Computed values

At the DFT-LDA level, hexagonal silver monochloride (P63mc, no. 186) shows a mean electron effective mass of 0.24 m_e. Measurements on AgCl (Fm-3m) find an electron mass of 0.43 m_e (polaron). According to PET-OMAD-S (machine-learned potential), rhombohedral Hf3Si3N8 (R-3m, no. 166) has a bulk modulus of 244 GPa. According to DFT (PBE), orthorhombic NbCoSi (niobium cobalt silicide) (Pnma, no. 62) has a formation energy of -0.73 eV/atom. At the DFT-LDA level, monoclinic ordered Hg0.5Zn0.5S (Cm, no. 8) (under uniaxial strain of +1.5% in the [010] direction) shows a hole mass (harmonic mean over directions) of 0.254 m_e, an energy relative to the unstrained cell of 0.826 meV/atom and a uniaxial stress, positive in tension of 0.831 GPa. According to DFT (PBEsol), GaLuO3 (R-3) has an elastic constant C44 of 71.10 GPa, a Poisson's ratio (Hill average) of 0.338, a longitudinal speed of sound in a polycrystal of 5.677 km/s, a transverse speed of sound in a polycrystal of 2.806 km/s and an elastic Debye temperature of 415.7 K. According to DFT (PBEsol), Ag2SnBr6 (Fm-3m) has a lowest optical phonon at the zone centre (negative if imaginary) of -97.01 cm⁻¹. At the DFT (PBEsol) level, CdZnHg2Te4 (P-42m) (+3% uniaxial strain along [001]) shows a lowest optical phonon at the zone centre (negative if imaginary) of 18.36 cm⁻¹. At the DFT (PBEsol) level, orthorhombic BaSrHfZrO6 (Pmmm, no. 47) shows a formation energy of -3.38 eV/atom.